Crystal  Case  Functional  Remark  Cl-Cl interatomic distance at the saddle point, a bond the reaction breaks [Å]  ω_imag at the TS, lower bound on its absolute value [cm⁻¹]
(2×1)-reconstructed Si(100) carrying one Cl on every dimer atom  etch step Cl2(g) → Cl (held as an anion, near the surface but with no covalent bond to it) + Cl (on a further Si and a further Si), with the surface's Si-Si parted (the first reaction of Cl2 near the Si-Si back bond of (*Si)SiCl3; once the site has reacted with 2 Cl2), 1.18 nm^2 surface supercell  r²SCAN+rVV10  includes the strain of a crowded layer  2.16  127